Calculated properties

| crystal | space group | case | theory | remark | result |
|---|---|---|---|---|---|
| copper | Fm-3m | substitutional-interstitial Ti-B pair (Ti on the Cu site), cell with 108 lattice sites, defect–defect distance 4.09 Å, 1 bridging host atom, B 6-fold coordinated to Cu | RPBE on rescaled r2SCAN geometries | not checked against measurements; the lone B has another site of nearly the same energy | E_b (positive if bound) 0.006 eV |
| c-indium oxide | - | point defect Be_In, C2-symmetric In site, charge -1, Be relaxed off the site, no free-carrier scattering, 1e20 defects/cm³, 300 K, relaxation-time approximation | PBEsol (partly with r2SCAN force constants) + T-matrix and Boltzmann transport | the same calculation in r2SCAN missed its lab check on dopants that give free carriers; the defect's scattering is probably a little low | vibrational frequency below which modes carry 50% of the phonon heat flux 1.3 THz; phonon mean free path ℓ at which the normalised accumulated κ is 50% 120 nm |
| Si(100)-(2×1), with one F on each dimer atom | - | etch step F2(g) → F (on a further Si) + F (on its neighbour Si and a further Si), with the surface's Si-Si parted (the first reaction of F2 near the Ge-Si back bond of (*Si)2GeF2; once the site has reacted with 1 F2; Ge in place of the reacting Si atom), 1.18 nm² cell | transition-state theory on r2SCAN+rVV10 | this method missed its lab check on barriers; another bond may react more easily; the saddle may be that of another motion | log10 of the reaction rate per free site (s⁻¹) from the gas at 1 Torr and 250 °C 4.6; log10 of the reaction rate per free site (s⁻¹) from the gas at 1 Torr and 600 °C 4.3 |
| cubic diamond (carbon) | - | substitutional vanadium atom, charge state +1, V relaxed off-center | r2SCAN + T-matrix | not checked against measurements | frequency of resonant phonon scattering 8.9 THz |
| InGaZnO4 (amorphous, low density, 5.24 g/cm³) | - | O atom (bonded to 1 In, 1 Ga and 1 Zn at 1.81 to 2.06 Å), defect-free, melt-quenched sample 6 | HSE06 on r2SCAN geometries | such values missed their lab check; a learned potential made the glass | oxygen-17 quadrupolar coupling C_Q 4.67 MHz |
| zinc oxide | - | point defect Ru_Zn, charge +3, spin 1/2, about Cs symmetry, nucleus: Zn with 4 O at 1.96 to 2.08 Å, 3.42 Å from the atom with the most spin | r2SCAN on HSE06 geometries | - | eQV_zz/h (⁶⁷Zn) 14.6 MHz; ∫(ρ↑ − ρ↓) dV over the atom's Voronoi cell 0.008 electrons |
| second transition state in the aqueous oxidation of the In-As bond of In(OH)2(H2O)-AsH2 (a cluster model of InAs) by Cl2 | - | 3 further explicit waters, etchant at 1 mol/L, multistep oxidation; at this point: In-As breaks and 3 H transfers | ωB97M-V/SMD//B3LYP-D4 | - | bond order (Wiberg) of the In–As linkage to the departing fragment 0.08; IAO partial charge of the central In 1.45 e; IAO charge q(As) of the leaving atom 0.47 e |
| regular O atom near the interface of amorphous Al2O3 on β-Ga2O3(-201) | - | 5.4 Å into the amorphous Al2O3 from interface 2, total charge +1, reaction: O-H → H on another O, sought towards the channel's middle | r2SCAN + harmonic transition-state theory | one path at one site in one model; the reactants have a lower arrangement; only H's modes are counted; no tunnelling; not checked against measurements | ratio of forward rate constants for H and D, k_f(H)/k_f(D), at 125 °C 3.3; ratio of forward rate constants for H and D, k_f(H)/k_f(D), at 400 °C 2.1 |
| gas-phase reaction InH2(NEtMe) → InH2 + NEtMe | - | - | PBE0-D3(BJ) | - | r(In-N), leaving ligand, reactant geometry 2.025 Å; total Wiberg-Mayer bond order to the leaving ligand 1.00; relaxed force constant (1/compliance constant) of the scissile bond 284 N/m; sum of Bader atomic charges over the leaving ligand in the reactant -0.52 e; electronic dissociation energy to frozen fragments 270 kJ mol⁻¹ |
| bare Ru(0001) | - | Cl atom (bonded to 3 Ru of the surface; one of 2 alike) of the adsorbed product of the step MoCl4* → MoCl3* + Cl* (earlier: MoCl5 dissociates at its bond to Cl), coverage 0.99 per nm² | PBEsol ΔSCF on r2SCAN+rVV10 geometries | its lab check passed, but had no case like this; the product may have lower forms | E_B(Cl 2p3/2) (E_F = 0, calibrated to one experimental line) 198.87 eV |
| bare amorphous Al2O3 | - | inhibitor layer of (dimethylamino)trimethylsilane (bound by SiMe3(NMe2) → SiC4H12N* + CH3*), 1.11 nm² cell | ωB97M-V//r2SCAN+rVV10 | r2SCAN+rVV10 missed its lab check on layers' densities and losses; one more molecule would fit; one patch of a glass that a learned potential made | differential adsorption reaction energy per molecule, 0 → 0.9 molecules/nm² (negative = exothermic) -2.67 eV; differential adsorption reaction energy per molecule, 0.9 → 1.8 molecules/nm² (negative = exothermic) -0.95 eV |
| amorphous 1:1:4 indium-gallium-zinc oxide | - | In atom (bonded to 5 O; 3.99 Å from the defect) at an O vacancy (charge 0; the missing O was bonded to 4 Zn; nearest metals Zn at 1.7 Å, Zn at 1.9 Å, Zn at 1.9 Å, Zn at 3.0 Å and In at 3.4 Å) | r2SCAN | such values missed their lab check, which had only other elements; a learned potential made the glass | QCC C_Q for In-115 -182 MHz; EFG asymmetry parameter η 0.88 |
| aqueous-phase scission of the yttrium–oxygen bond in YF2(H2O)-OY(OH)2(H2O) (a molecular model for Y2O3) by the F⁻ ion | - | 3 additional explicit water molecules, 1 M etchant, pathway in which the metal first binds the incoming group | ωB97M-V/SMD//B3LYP-D4 | this method missed its lab check; includes the metal's uptake of water; the metal may hold too few waters; forms with a further bridge, which can be much lower, were left out | relative electronic energy of the pre-reactive complex (separated reactants set to zero) -154.7 kJ mol⁻¹; electronic energy of the first transition state (Y-F bond formation) relative to the separated reactants -135.5 kJ mol⁻¹; electronic energy of INT1 (scissile bond intact, new group other than water bound to the metal) relative to the isolated reactants -172.6 kJ mol⁻¹; TS2 electronic energy (2 × H transfer, vs. free reactants) -108.2 kJ mol⁻¹; electronic energy change from separated reactants to the second intermediate, in which the metal has gained a ligand other than water and the bond is still intact -134.1 kJ mol⁻¹; third-step (Y–O bond scission) transition-state electronic energy relative to the reactants at infinite separation -120.0 kJ mol⁻¹ |
| *AlCl2 + *CuI → *AlCl2I + *Cu on Al-terminated θ-phase CuAl2(001) | - | - | r2SCAN+rVV10//rev-vdW-DF2 | the same calculation in rev-vdW-DF2 missed its lab check; the saddle is only one stage's, and another may be higher; DFT didn't follow the whole path | reaction barrier referenced to the separately adsorbed reactants 0.68 eV |
| the gas-phase ligand exchange CoCl2 + Al(CH3)3 → Co(CH3)Cl + Al(CH3)2Cl | - | - | r2SCAN-D4//ωB97X-D3(BJ) | not checked against measurements | ΔH_rxn at 298 K -3.4 kJ mol⁻¹ |
| solid As4O6 (SMILES O1[As]2O[As]3O[As]1O[As](O2)O3) | - | molecular crystal, space group Fd-3m, 2 formula units per primitive cell | PBE0-D4//rev-vdW-DF2 | the same calculation in rev-vdW-DF2 missed its lab check on differences between like compounds | static-lattice sublimation energy 146.2 kJ mol⁻¹; Δ_subH at 298 K 141.7 kJ mol⁻¹; DFT-D4 dispersion term in the electronic sublimation energy 130.1 kJ mol⁻¹ |
| aqueous conversion of [Cu(C3H6NO2)(H2O)] (T-shaped, singlet, ligand bound by 1 amine N and 1 carboxyl O) to [Cu(C3H6NO2)(H2O)3] (tetrahedral, singlet, ligand bound by 1 amine N) | - | balanced by liquid water; ligand, in any protonation state: β-alaninate | LC-ωPBE-D3(BJ)/SMD//B3LYP-D4 with no outer waters | not checked against measurements | standard Gibbs energy change at 25 °C 26.4 kJ mol⁻¹ |
| thiophene adsorbed on amorphous Si3N4 with 4.3 NH2 and 4.3 NH per nm² | - | molecular adsorption, coverage 0.86 nm⁻² | RPBE-D3//r2SCAN+rVV10 | not checked against measurements; one small patch, and a learned potential made the glass; the surface is metastable, as it has a lower form | electronic adsorption energy ΔE_ads, exothermic negative -0.58 eV |
| the 180° domain wall on (11-20) in R3c LiNb0.250Ta0.750O3 | - | the Y wall, one random arrangement of 220 sites | r2SCAN+rVV10 | - | unit-cell edge a of a single domain 5.116 Å; single-domain lattice parameter c 13.782 Å |
| Al7 N8 Sc1 | Cm | point defect B_i, ordered alloy | HSE06 | a lower state may be missing; this method missed its lab check on levels | emission FWHM at room temperature for electron capture in charge state +3 0.61 eV |
| SrNbO3/t-PbTiO3 (P4mm)/SrNbO3 (001) junction with SrO-terminated electrodes at zero bias (short circuit) | - | 17-cation-layer film, TiO2 termination, SrNbO3 (cubic perovskite) strained to the film lattice, abrupt monodomain model | LDA on r2SCAN+rVV10 geometries | not checked against measurements; sensitive to the k-mesh; carriers spilled into the film in r2SCAN+rVV10, so barriers and fields reflect a pinned band edge, not the interface | out-of-plane electric field in the film (negative when opposite to the polarization) -1.7 MV/cm |
| Al–ligand bond cleavage on Al-terminated Al3Ta(110) (Al(N(CH3)2)F* → AlF* + N(CH3)2*) | - | - | RPBE//rev-vdW-DF2 | this method puts whole depositions too far uphill | reaction energy for separately adsorbed reactants and products 0.50 eV |
| the aqueous equilibrium [Al(C5H7O2)(H2O)4]²⁺ + C5H7O2⁻ ⇌ [Al(C5H7O2)2(H2O)2]⁺ + 2 H2O | - | ligand, in any protonation state: acetylacetonate | PBE0-D3(BJ)/SMD//B3LYP-D4 with no outer waters | the same calculation in ωB97M-V/SMD missed its lab check; the method's mean absolute error on like measurements is 8.8 log units | base-10 logarithm of the binding constant K at 25 °C 20.6 |
| am-SiO2 with a surface OH concentration of 4.1 per nm² | - | C atom (in a molecule with no bond to the surface; bonded to 2 H, O and C) of intact adsorbed SiMe3(OEt), at a coverage of 0.69/nm² | PBEsol ΔSCF on r2SCAN+rVV10 geometries | its lab check passed, but had no case like this; one small patch, and a learned potential made the glass; the surface is metastable, as it has a lower form | BE(C 1s) relative to E_vac of the surface prior to adsorption (single-line experimental calibration) 291.91 eV |